Formula  Symmetry  Case  Functional  Remark  Static dielectric constant ε_0  experiment
trigonal Na₂RhO₂F  P-3m1  -  SOGGA11  -  9.0  -
tetragonal BaO₂  -  +1.5% uniaxial strain along [001], other dimensions held  r2SCAN  -  14.6  unstrained BaO2 (C11, I4/mmm): static permittivity 10.7 (at 2 MHz)
monoclinic Li₂YScSe₃S  Pm  -  PBEsol  doubtful  21.4  -
cubic CsKHgTe  F-43m  -  PBEsol  -  15.1  -
tetragonal LiAgCl₂  P-4m2  -  PBEsol  -  5.5  -
orthorhombic RbK₃Br₄F₄  Amm2  -  r2SCAN  -  7.9  -
Al2Se5  I4/m  +1% biaxial strain in the (001) plane  r2SCAN+D3(BJ)-ATM  -  22.2  -
AlP  P42/mnm  -3% biaxial strain in the (100) plane  r2SCAN+D3(BJ)-ATM  -  9.5  unstrained AlP (F-43m): static permittivity 9.8 (300 K)